Calculated properties

Task: estimate the MS1 result for Sn2GeSe3 (C2/c) (remark: doubtful: it includes the strain energy of another functional's geometry).
Answer: E − E(Immm ordering) -0.286 meV atom⁻¹